Cl2 on the fully Si–H terminated Si(111) surface, coverage 0.87 per nm², reacted: split into 2 × Cl (on Si), 1 Cl-Cl bond opened / ωB97M-V//r²SCAN+rVV10 (remark: not checked against measurements; other products may be lower) / adsorption energy of the reacted state relative to the gas-phase molecule (negative if exothermic) -2.65 eV